PBE+D3(BJ) run on Nb2W2S7Se (P3m1), +3% uniaxial strain along [1-100] finished: energy relative to the unstrained structure = 9.006 meV per atom, σ (uniaxial, tension positive) = 5.419 GPa
PET-MAD-S 1.6 (machine-learned potential) run on orthorhombic tridymite (SiO₂) (C222₁), (001) plane strained biaxially by -1% finished: energy relative to the unstrained structure = 0.988 meV per atom, average in-plane normal stress (+ tensile, − compressive) = -0.912 GPa
DFT-PBEsol run on TaSb₂VO₁₀ (Amm2), (010) plane strained biaxially by +1.5% finished: energy relative to the unstrained structure = 4.435 meV per atom, average in-plane normal stress (+ tensile, − compressive) = 3.186 GPa
PET-OMat-S (machine-learned potential) run on MgZnIn₄O₈ (F-43m), (001) plane strained biaxially by -3% finished: energy relative to the unstrained structure = 14.01 meV per atom, average in-plane normal stress (+ tensile, − compressive) = -5.946 GPa
SevenNet-0 (machine-learned potential) run on HfO₂ (Pbca), (001) plane strained biaxially by +2.4% finished: energy relative to the unstrained structure = 16.12 meV per atom, average in-plane normal stress (+ tensile, − compressive) = 9.046 GPa
MACE-MPA-0 (machine-learned potential) run on Ge₃Si₃N₈ (R3), ε_[0001] = -3.6%, uniaxial finished: energy relative to the unstrained structure = 17.62 meV per atom, σ (uniaxial, tension positive) = -14.83 GPa
PET-MAD-S 1.6 (machine-learned potential) run on InBAsSb (Pmm2), (001) plane strained biaxially by -1% (remark: doubtful: it relaxed to a cell whose proportions differ from the given one's by over 8%) finished: energy relative to the unstrained structure = 1.329 meV per atom, average in-plane normal stress (+ tensile, − compressive) = -0.946 GPa
DFT-PBE run on GeSb₂SeTe₃, 2D sheet, uniaxial strain of +2% parallel to the shortest primitive vector, no Poisson relaxation finished: energy relative to the unstrained structure = 2.125 meV per atom, 2D uniaxial stress σ (positive in tension) = 1.562 N/m
PET-OMat-S (machine-learned potential) run on Ba₂LaFe₃O₉ (P-3m1), ε_[11-20] = -2%, uniaxial finished: energy relative to the unstrained structure = 3.394 meV per atom, σ (uniaxial, tension positive) = -4.362 GPa
rigid-ion Morse (force field) run on spinel ZnCr₂O₄, (001) plane strained biaxially by +1.2% (remark: not the ground state) finished: energy relative to the unstrained structure = 2.267 meV per atom, average in-plane normal stress (+ tensile, − compressive) = 2.868 GPa
rigid-ion Morse (force field) run on GeSiO₄ (Cmmm), ε_[010] = +2%, uniaxial finished: energy relative to the unstrained structure = 4.988 meV per atom, σ (uniaxial, tension positive) = 8.763 GPa
DFT (LDA) run on SbI₃ (P6₃), ε_[11-20] = -3.6%, uniaxial (remark: doubtful) finished: energy relative to the unstrained structure = 4.608 meV per atom, σ (uniaxial, tension positive) = -1.077 GPa
PET-OMat-S (machine-learned potential) run on Ta₅MoC₃N₃ (P3m1), ε_[11-20] = +2%, uniaxial finished: energy relative to the unstrained structure = 5.839 meV per atom, σ (uniaxial, tension positive) = 8.458 GPa
DFT-PBE run on ScTaO₄ (P2₁/c), (001) plane strained biaxially by -3.6% finished: energy relative to the unstrained structure = 28.96 meV per atom, average in-plane normal stress (+ tensile, − compressive) = -10.17 GPa
MACE-MPA-0 (machine-learned potential) run on cubic WO₃, ε_[001] = +2%, uniaxial finished: energy relative to the unstrained structure = 8.965 meV per atom, σ (uniaxial, tension positive) = 9.716 GPa
DFT-r2SCAN run on GaN, under biaxial strain of +3.6% in the (11-20) plane, other dimensions fixed finished: energy relative to the unstrained structure = 39.42 meV per atom, average in-plane normal stress (+ tensile, − compressive) = 14.64 GPa
PBE+D3(BJ) run on HfPtSe₄ (P2/m), (100) plane strained biaxially by +2.4% finished: energy relative to the unstrained structure = 8.854 meV per atom, average in-plane normal stress (+ tensile, − compressive) = 2.562 GPa
DFT-PBEsol run on Li₃Bi (P6₃/mmc), ε_[11-20] = +0.8%, uniaxial finished: energy relative to the unstrained structure = 0.163 meV per atom, σ (uniaxial, tension positive) = 0.509 GPa
DFT-PBE run on Hg4ZnSe5 (R3m), +1% uniaxial strain along [0001] finished: energy relative to the unstrained structure = 0.671 meV per atom, σ (uniaxial, tension positive) = 0.614 GPa
SevenNet-0 (machine-learned potential) run on WMoS₄, 2D sheet, uniaxially strained in-plane by +1%, normal to a shortest lattice vector finished: energy relative to the unstrained structure = 0.759 meV per atom, 2D uniaxial stress σ (positive in tension) = 0.825 N/m
Stillinger-Weber (force field) run on CdZn₃S₃Se (P3m1), under biaxial strain of +4.5% in the (0001) plane, other dimensions fixed finished: energy relative to the unstrained structure = 48.44 meV per atom, average in-plane normal stress (+ tensile, − compressive) = 7.402 GPa
MACE-MPA-0 (machine-learned potential) run on MoAg (Cmmm), -0.8% biaxial strain in the (001) plane finished: energy relative to the unstrained structure = 2.528 meV per atom, average in-plane normal stress (+ tensile, − compressive) = -3.104 GPa
PET-MAD-S 1.6 (machine-learned potential) run on LaIr₃Si₂ (P6/mmm), (0001) plane strained biaxially by -2% finished: energy relative to the unstrained structure = 14.02 meV per atom, average in-plane normal stress (+ tensile, − compressive) = -6.839 GPa
SevenNet-0 (machine-learned potential) run on CdInGaO₄ (Imma), under biaxial strain of -2.25% in the (100) plane, other dimensions fixed finished: energy relative to the unstrained structure = 15.00 meV per atom, average in-plane normal stress (+ tensile, − compressive) = -8.583 GPa
rigid-ion Morse (force field) run on MgZn₄O₅ (Cm), (100) plane strained biaxially by -2% finished: energy relative to the unstrained structure = 5.063 meV per atom, average in-plane normal stress (+ tensile, − compressive) = -3.416 GPa
MACE-MPA-0 (machine-learned potential) run on α-W2C (P-3m1), +1.6% biaxial strain in the (0001) plane, other dimensions held finished: energy relative to the unstrained structure = 12.81 meV per atom, average in-plane normal stress (+ tensile, − compressive) = 9.972 GPa
DFT-PBE run on CsRb3H4 (Pm-3m), +0.75% uniaxial strain along [110] finished: energy relative to the unstrained structure = -0.039 meV per atom, σ (uniaxial, tension positive) = 0.139 GPa
MACE-MPA-0 (machine-learned potential) run on Be3MnCoZn3 (P-4m2), +1.5% shear strain between [110] and [001] finished: energy relative to the unstrained structure = 0.763 meV per atom, shear stress τ = 1.478 GPa
PET-MAD-S 1.6 (machine-learned potential) run on NaCl, ε_[001] = +1%, uniaxial finished: energy relative to the unstrained structure = 0.369 meV per atom, σ (uniaxial, tension positive) = 0.525 GPa
PET-MAD-S 1.6 (machine-learned potential) run on TaTi₄C₅ (R-3m), (0001) plane strained biaxially by +1.5% finished: energy relative to the unstrained structure = 7.066 meV per atom, average in-plane normal stress (+ tensile, − compressive) = 7.199 GPa
GFN1-xTB (tight binding) run on Ga₃AlN₄ (Pm), (001) plane strained biaxially by +1% finished: energy relative to the unstrained structure = 1.569 meV per atom, average in-plane normal stress (+ tensile, − compressive) = 1.917 GPa
DFT-PBEsol run on Ce₃ZrO₈ (C2/c), (010) plane strained biaxially by +3.6% finished: energy relative to the unstrained structure = 34.21 meV per atom, average in-plane normal stress (+ tensile, − compressive) = 10.99 GPa